compound & space group & theory & shear elastic modulus [GPa] & Young's modulus [GPa] \\
\hline
Y7CdF23 & Pm, #6 & r2SCAN & 40 & 104 \\
Lu2PtGe6 & Cmce, #64 & r2SCAN & 61 & 153 \\
Ti7AgGa2 & P4/mmm, #123 & PBEsol & 65 & 166 \\
MgGa2GeP4 & Pmn21, #31 & r2SCAN & 44 & 111 \\
BaAcSiO3N & P21/c, #14 & r2SCAN & 54 & 137 \\
FeCo2Pd3 & P4/mmm, #123 & r2SCAN & 77 & 203 \\
YCuO2 & P21/m, #11 & r²SCAN+U & 32 & 88 \\
TiAs & P63/mmc, #194 & r2SCAN & 73 & 183 \\
Ag2HgSnTe4 & P-42m, #111 & PBEsol & 12 & 33 \\
Co3GeAs2 & Pnma, #62 & r2SCAN & 101 & 253 \\
Cu2Au2O3 & I41/amd, #141 & r2SCAN & 28 & 79 \\
Ag2Te4O11 & Pmmn, #59 & r2SCAN & 52 & 127 \\